r2SCAN gives the (11-20) surface of BaPd3Ag2 in P6/mmm an E_surf of 1.09 J/m2.

r2SCAN predicts that ordered HgTe0.75Se0.25 in P-43m has a V/N of 34.0 A^3/atom.

r²SCANh gives YAg4Ga3(SO4)8 in C2/m a calculated bandgap of 4.43 eV.

an optimally tuned hybrid with spin-orbit coupling gives BaSc2Si3O10 in P21/m a calculated bandgap of 8.36 eV.

r²SCAN+rVV10 predicts that a neutral O vacancy in Ni4Nb2O9 in Pbcn has a vacancy-induced change in total magnetic moment of 0.00 Bohr magnetons.

r²SCAN+rVV10 predicts that Ra2TmInSe5 (radium thulium indium selenide) in Cmc21 (remark: 4f moments left out) has a net magnetization of 0.00 μ_B/atom.

r²SCANh predicts that Bi7In9O24 (bismuth indium oxide) in P1 (no spin) has a calculated bandgap of 3.74 eV.

the study of adsorption in HSE06 (starting from r²SCAN's structures) predicts that the (100) surface of BaSr(O2)2 in C2/m has a HSE06 ΔE_ads(F) of 0.65 eV.

r2SCAN predicts that Mg4Ti5OsO16 (magnesium titanium osmium oxide) in P1 has a largest atomic magnetic moment of 0.95 Bohr magnetons, a magnetic polarization J of 0.00 T and an energy by which FM order is favored over the best competing order of -15 meV per magnetic atom.

r²SCAN+rVV10 predicts that Heusler Ni2ZrIn in Fm-3m has a G-modulus of 61 GPa and an E of 163 GPa.

r2SCAN predicts that CsIr2O6 (cesium iridium oxide) in Fd-3m has an incompressibility of 138 GPa.

r²SCAN+rVV10 gives CuHg2GaSe4 (copper mercury gallium selenide) in I-4 a crystal density of 7.06 g/cm³, a ΔE vs. competing phases of 10 meV/atom and an atomization energy per atom of 2.81 eV per atom.